DFT results

formula, case, theory, remark, "average ICOHP per intact back bond to F or O prior to modification, for surface Y subsequently coordinated by 1 added F [eV]", post-modification mean ICOHP of intact back-bonds to F and O at surface Y sites with 1 added F [eV]
"fluorinated (111) facet of bixbyite-structured Y2O3 carrying 3.1 bridging fluorine atoms per square nanometer, after taking up 3.1 HF per square nanometer", 1.94 nm² cell, r2SCAN+rVV10, "a rebuilt layer, which a real surface needn't reach; from a provisional projection", -3.60, -3.25